Simulation summary

GaH2P3O10·2H2O (space group P2/c) by HSE06 with spin-orbit coupling → valley splitting energy at the top of the valence band with the HSE06 hybrid functional 0.000 meV